Simulation summary

Q: What does TASK give for NaInPbO4 [I-4]?
A: The hole eff. mass (directional harmonic avg.) is 1.669 m₀.